compound, method, remark, result
K2Se (111) (Fm-3m) covered by Ag (111) (Fm-3m), r2SCAN+rVV10, this method failed a lab check: work of separation, work of separation 0.393 J/m^2
"LaMg2 (100) (Fd-3m) covered by TiN (100) (Fm-3m), lattice match 2", r2SCAN+rVV10, -, work of separation 1.79 J/m^2; shortest nearest-neighbor distance across the interface 2.08 Å; contact potential difference (CPD) -0.634 eV
Sr2ZnN2 (001) (I4/mmm) covered by ZnS (100) (F-43m), r2SCAN+rVV10, -, work of separation 1.44 J/m^2; shortest nearest-neighbor distance across the interface 1.91 Å; dipole-induced potential shift at the interface 2.49 eV
P-3m1 CaI2(0001) on I4/mmm Ca4As2O(101), r2SCAN+rVV10, -, work of separation 0.410 J/m^2; shortest nearest-neighbor distance across the interface 2.87 Å; dipole-induced potential shift at the interface 0.817 eV
"AlGaN2 (100) (Pmc21) [wurtzite (11-20)] covered by Pt (100) (Fm-3m), lattice match 4", r2SCAN+rVV10, this method failed a lab check: work of separation, work of separation 2.90 J/m^2
Cu2ZnSiTe4 (001) (I-42m) covered by Ag (100) (Fm-3m), r2SCAN+rVV10, this method failed a lab check: work of separation, work of separation 1.04 J/m^2
Ba2CaWO6 (112) (I4/m) covered by CuAlO2 (01-12) (R-3m), r2SCAN+rVV10, -, work of separation 1.23 J/m^2; shortest nearest-neighbor distance across the interface 1.80 Å; dipole-induced potential shift at the interface 0.456 eV
FeP2 (101) (Pnnm) covered by Si (100) (Fd-3m), r2SCAN+rVV10, -, work of separation 2.50 J/m^2; shortest nearest-neighbor distance across the interface 2.22 Å; dipole-induced potential shift at the interface -0.537 eV
Mo(110) on TaN-ended Ta2N(11−21) (ε-Fe2N structure), r2SCAN+rVV10, -, work of separation 4.62 J/m^2; work of adhesion (capped at twice the metal surface energy) 4.62 J/m^2; equilibrium contact angle 68.3 deg; equilibrium interfacial distance d0 2.31 Å
"CuI (110) (F-43m) covered by Ga2O3 (100) (C2/m), lattice match 2", r2SCAN+rVV10, -, work of separation 0.242 J/m^2; shortest nearest-neighbor distance across the interface 2.12 Å; dipole-induced potential shift at the interface -0.464 eV
Sb2S3 (100) (Pnma) covered by Gd2O3 (110) (Ia-3), r2SCAN+rVV10, -, work of separation 0.626 J/m^2; shortest nearest-neighbor distance across the interface 2.01 Å; dipole-induced potential shift at the interface -1.31 eV
GaSb (110) (F-43m) covered by BN (0001) (P63/mmc), r2SCAN+rVV10, -, work of separation 0.226 J/m^2; shortest nearest-neighbor distance across the interface 3.55 Å; dipole-induced potential shift at the interface -0.209 eV
Fm-3m TaN(100) on P-3m1 MgO2H2(0001), r2SCAN+rVV10, this method failed a lab check: work of separation, work of separation 0.557 J/m^2
BiOCl (001) (P4/nmm) covered by BiOF (001) (P4/nmm), r2SCAN+rVV10, -, work of separation 0.417 J/m^2; shortest nearest-neighbor distance across the interface 3.20 Å; dipole-induced potential shift at the interface -0.275 eV
GaGeTe (0001) (R-3m) covered by MoTe2 (0001) (P63/mmc), r2SCAN+rVV10, -, work of separation 0.246 J/m^2; shortest nearest-neighbor distance across the interface 3.95 Å; dipole-induced potential shift at the interface 0.0324 eV
Al2O3 (0001) (R-3c) covered by MoP (10-11) (P-6m2), r2SCAN+rVV10, this method failed a lab check: work of separation, work of separation 1.42 J/m^2
CdS (10-10) (P63mc) covered by AlNbO4 (001) (C2/m), r2SCAN+rVV10, -, work of separation 0.434 J/m^2; shortest nearest-neighbor distance across the interface 2.37 Å; dipole-induced potential shift at the interface -0.717 eV
YPO4 (100) (I41/amd) covered by LuPO4 (100) (I41/amd), r2SCAN+rVV10, -, work of separation 1.98 J/m^2; shortest nearest-neighbor distance across the interface 2.23 Å; dipole-induced potential shift at the interface 0.295 eV
"Fm-3m NaCl(110) on Pnma CaTiO3(001), fit 2", r2SCAN+rVV10, -, work of separation 0.859 J/m^2; shortest nearest-neighbor distance across the interface 2.17 Å; dipole-induced potential shift at the interface -1.10 eV
P-3m1 MgI2(0001) on P21/m TiS3(001), r2SCAN+rVV10, -, work of separation 0.228 J/m^2; shortest nearest-neighbor distance across the interface 3.66 Å; dipole-induced potential shift at the interface -0.0671 eV
BaS3 (001) (P-421m) covered by CaO (100) (Fm-3m), r2SCAN+rVV10, -, work of separation 0.247 J/m^2; shortest nearest-neighbor distance across the interface 3.09 Å; dipole-induced potential shift at the interface -0.168 eV
Ba2NF (10-14) (R-3m) covered by KH (100) (Fm-3m), r2SCAN+rVV10, -, work of separation 0.583 J/m^2; shortest nearest-neighbor distance across the interface 2.76 Å; dipole-induced potential shift at the interface -0.255 eV
TiO2 (110) (P42/mnm) covered by NaTmS2 (0001) (R-3m), r2SCAN+rVV10, -, work of separation 0.532 J/m^2; shortest nearest-neighbor distance across the interface 2.23 Å; dipole-induced potential shift at the interface -2.10 eV
P63/mmc V2AlC(0001) on P42/mnm TaO2(100), r2SCAN+rVV10, -, work of separation 3.93 J/m^2; shortest nearest-neighbor distance across the interface 2.06 Å; contact potential difference (CPD) 0.609 eV